Calculated properties

Crystal & Space group & Case & Method & Remark & Surface energy [J/m²] \\
\hline
hafnium carbide (Hf$_{2}$C) & R$\bar{3}$m, no. 166 & (11$\bar{2}$0) surface plane, 4.9 Å slab & PBEsol & - & 2.93 \\
Au-Al compound Au$_{2}$Al & Cmc2$_{1}$, no. 36 & (0 1 0) surface plane, 13.3 Å slab & r2SCAN & - & 1.19 \\
cesium bismuth nitride (CsBiN) & C2/m, no. 12 & (0 1 0) surface plane, 8.1 Å slab & PBEsol & doubtful: the cell, or its vacuum, may be too small for this result & 0.20 \\
CrNbCN & R3m & (11-20) surface, 9.2 Å film & PET-OMat-S (machine-learned potential) & - & 2.16 \\